Simulation summary

fcc Cu bicrystal with substitutional Al at its Σ5 (310)[001] symmetric tilt boundary, GB coverage of one Al atom per 0.20 nm², uniaxial strain along the GB normal at 0 K with no lateral strain, 40-site bicrystal supercell, shortest dimension 3.6 Å, 12 Å between GBs, zero strain at the solute-free bicrystal length, positive in tension
functional: r²SCAN
remark: not fully relaxed
normal stress (at 21% strain): 11.8 GPa